Q: What does r²SCAN+rVV10 give for orthorhombic ZrRuF₈ (Cccm, no. 66)?
A: The magnetization M is 0.00 μB/atom.

Task: estimate the r2SCAN meta-GGA result for LuVO3 (Pnma).
Answer: maximum atomic magnetic moment μ_max 1.50 Bohr magnetons, magnetization 0.43 T and energy by which FM order is favored over the best competing order 7 meV per magnetic atom
When it is measured, the ordered moment is 1.18 μB (distorted perovskite, for V, 4.2 K, neutron diffraction).

Task: estimate the r²SCAN fit to orders result for tetragonal La₄CuMn₃P₃O₄Te (P4/nmm, no. 129) (transition: Néel).
Answer: molecular-field Néel point (fit to ordered spin states) 1578 K and Curie-Weiss temperature from energy mapping -2613 K

Q: What does r²SCAN+rVV10 give for the (0001) surface plane of trigonal BiGeTe₃ (P3̄1m, no. 162)?
A: The γ_surf is 0.14 J/m^2.